Calculated properties

Task: estimate the SCAN+rVV10 result for SiSe2 (space group Ibam) (at 6 GPa).
Answer: volume 22.5 Å³ per atom

Task: estimate the HSE06 result for ZrNbSb (space group I4/mmm).
Answer: volume 20.9 Å³ per atom